DFT results

intermetallic MoCr₄(100) surface (#87), 12.9 Å film; PBEsol; surface energy σ: 3.50 J m⁻²
Ti3In (Pm-3m), (111) surface, 4.7 Å film; r²SCAN+SOC; E_vac − EF: 4.26 eV
MgCdSSe(010) surface (#6), 10.4 Å film; mBEEF; CBM depth below vacuum: 3.74 eV
CsCr5S8 (C2/m), neutral Cr vacancy (site 3 of 3), 28-atom cell; r²SCANh (remark: not the ground state; doubtful: a reported test of magnetic order or of stability may not show what is said of it); total magnetic moment per cell: 24 μ_B; maximum local spin moment: 2.918 μ_B